Computed values

crystal & system & theory & remark & trap energy above the monoclinic HfO₂ valence band, -1/-2 transition [eV] & (-1/-2) charge transition level below the CBM of monoclinic HfO₂ [eV] & thermodynamic charge-state transition energy (-1/-2) measured from the valence band top of amorphous SiO₂ [eV] & Ec − E(-1/-2), amorphous SiO₂ [eV] \\
\hline
O vacancy in the near-interface region of crystalline monoclinic HfO₂(001) on amorphous SiO₂ & 0.5 Å into the monoclinic HfO2 from interface 2, at a site bonded to 2 Hf + 1 Si & hybrid DFT (HSE06) & one site in one model; one charge is only metastable; this method missed its lab check & 5.74 & -0.06 & 6.35 & 1.12 \\